Simulation summary

compound  space group  case  theory  remark  result
β-Si3N4(0001) surface terminated with 6.0 NH2 and 6.0 NH per nm²  -  band of the C-C stretch of CH2 bonded to C and Si (mixed with the rock of CH3 bonded to C; the higher in wavenumber of 2 such; one mode per cell) at the reacting site after the step N-H* + Si(nPr)Cl3 → N-Si(nPr)Cl2* + HCl, cell area 1.5 nm²  rev-vdW-DF2  such values missed their lab check in r2SCAN+rVV10; the product may have lower forms  harmonic frequency 1061 cm-1
cubic InP  F-43m  (N_P + O_P) complex, charge -1, C1 but nearly Cs symmetry, local vibrational mode: the highest of 5, mainly a stretch of In-N  RPBE at r2SCAN's lattice  -  harmonic wavenumber for a supercell of 64 lattice sites with single-k-point sampling 456 cm-1
CH3CH(CH2)NC(CH2)NCH(CH3)CH3 adsorbed on the (010) surface of NiSi with mixed Ni/Si termination (lattice parameters b < a < c)  -  -  rev-vdW-DF2  the surface itself rearranges  adsorbate net charge from Bader charge analysis -1.97 e; change in work function due to adsorption of one adsorbate per 1.73 nm² -0.77 eV; largest harmonic frequency of the adsorbed species 3138 cm-1
amorphous SiO2 with 4.1 OH per nm²  -  band of the bend of OH bonded to Si (mixed with the motion of the slab's own bonds; the lower in wavenumber of 2 such; one mode per cell) at the reacting site before the step O-H* + SiMe3Cl → O-SiMe2Cl* + CH4, 1.5 nm² cell  r2SCAN+rVV10  such values missed their lab check in r2SCAN+rVV10; one small patch, and a learned potential made the glass; less sure, as it couples to atoms that were held  harmonic frequency 830 cm-1
bromellite (BeO)  -  (F_O + V_O) complex, ground-state configuration in each charge state  DFT-r2SCAN  not checked against measurements  relaxation volume in charge state 0 1.7 Å3; slope of the defect formation energy versus biaxial strain in the (001) plane (tensile positive) for charge state 0 -66 meV/%; rate of change of the formation energy with uniaxial-stress tensile strain along [100], q = 0, lowest value over orientations -69 meV/%; strain derivative of the defect formation energy for uniaxial stress along [100] (tensile strain positive), charge state 0, maximum over defect orientations 39 meV/%
a free-standing (101) film of 8 cation layers cut from polar orthorhombic (Pca21) ZrO2  -  polar axis c, with 1 HF taken up on each face per 37 Å² cell  r2SCAN+rVV10  not checked against measurements; includes the effect of the field from its faces' net charge; it may have no barrier to the lower form; only metastable  half the slab's total excess 2D stress along the 5.06 Å lattice vector (tensile positive) -2.53 N/m; excess stress per surface transverse to the 5.06 Å cell edge (positive values tensile) 1.62 N/m; absolute off-diagonal in-plane component of the excess stress tensor per face, with one axis along the 5.06 Å cell edge 0.11 N/m
Al3Sc  Pm-3m  L1_2, strain applied along the (100) plane normal, no lateral relaxation  DFT-r2SCAN  past the first instability in r2SCAN  ΔV/V0 at 15% tensile strain 15.0 %; ΔV/V0 at 18% tensile strain 18.0 %; ΔV/V0 at 21% tensile strain 21.0 %; ΔV/V0 at 24% tensile strain 24.0 %; ΔV/V0 at 27% tensile strain 27.0 %; ΔV/V0 at 30% tensile strain 30.0 %
Ru(Me-amd)2(CO)2 adsorbed on Al-terminated RuAl(100)  -  Me-amd: N,N'-dimethylacetamidinate  detailed balance with unit sticking on rev-vdW-DF2  this method missed its lab check on binding energies  log10 of the thermal desorption rate constant k_des in s⁻¹ at 200 °C -1.2; log10 of the thermal desorption rate constant k_des in s⁻¹ at 300 °C 2.9